Formula  Space group  System  observed  Functional  Result
wurtzite AlN  P63mc  at 10 GPa  AlN (hexagonal, P63mc) at ambient pressure: bulk modulus 207.9 GPa  LAK  bulk modulus B 246 GPa
SnSi5C6  P3m1  -1.6% biaxial strain in the (0001) plane  -  GFN1-xTB (tight binding)  cell volume per atom 11.3 Å^3/atom